Calculated properties

r²SCAN+rVV10//rev-vdW-DF2 run on Rh–ligand bond breaking in Rh(CH₃CH(CH₂)CH₃)F₂* to produce RhF₂* + CH₃CH(CH₂)CH₃* on the Al/Rh-terminated RhAl(110) slab (remark: the same calculation in rev-vdW-DF2 missed its lab check; no saddle, as the path falls straight to the products) finished: energy of the proposed path's top above the adsorbed reactant = 0.89 eV
CCSD(T)//ωB97X-D3(BJ) run on gaseous SiClI3, name: chlorotriiodosilane (remark: not checked against measurements) finished: adiabatic ionization energy (the cation is rearranged) = 9.31 eV, vertical electron affinity = 0.52 eV, adiabatic electron affinity = 1.61 eV, anion vertical detachment energy = 2.59 eV
HSE06 run on c-elemental silicon, Co(Si) defect, charge -2, spin 3/2, about Td symmetry, nucleus: Si with 4 Si at 2.35 to 2.36 Å, 3.84 Å from the atom with the most spin, mean of 12 alike (remark: sensitive to the k-mesh) finished: net spin on the atom (in its Voronoi cell) = 0.018 electrons, net s spin on the atom (in its PAW sphere) = 0.002 electrons, net p spin on the atom (in its PAW sphere) = 0.003 electrons, net d spin on the atom (in its PAW sphere) = 0.002 electrons
r²SCAN ΔSCF run on m-HfO₂(010) with TiN(001) top and bottom electrodes, O atom (bonded to 2 Hf at 1.96 to 2.00 Å and 1 Ti at 2.05 Å; 2.9 Å from the defect's centre; 2.0 Å into the monoclinic HfO2(010) from the electrode's outer plane) at O on N's site (in the electrode's outer plane) in a stack (remark: atoms' shifts narrowly missed their lab check; one small model of the interface; the stack has a lower, rebuilt form; the shift's zero is unsure by a few tenths of an eV) finished: core-level O 1s binding-energy shift (relative to the mean line 3 to 5.5 Å from the metal in the monoclinic HfO2(010) without the defect) = -0.24 eV